Computed values

We ran PBE on the (100) face of W2MoSi6 [C2/m, monoclinic] (11.8-Å-thick slab) and found that its work function is 4.8 eV.